Computed values

crystal, case, method, d_min(Rh–Rh) [Å], upper end of the Rh–Rh bond-length range [Å], substrate–adsorbate bond distance d(Rh–C) [Å]
Rh(111) (clean surface), "surface Rh atom (bonded to 9 Rh, and to C of the adsorbate; 0.1 Å above the adsorbate-free surface's top heavy atom) beside intact adsorbed acetone, coverage = 1.01/nm2", r²SCAN+rVV10, 2.65, 2.74, 2.09